DFT results

PBEsol predicts that Ti3VO8 (space group C222) (-2% uniaxial strain along [100]) has a mean atomic volume of 11.2 Å³/atom.

PBE+D3(BJ) gives Ga4AsSb3 (space group R3m, no. 160) (+4.5% (0001) biaxial strain, out-of-plane dimension fixed) a theoretical electronic band gap of 0.00 eV. Experimentally, unstrained GaAs0.25Sb0.75 (alloy, F-43m) has a band gap of 0.68 eV (polycrystal, 300 K, optical).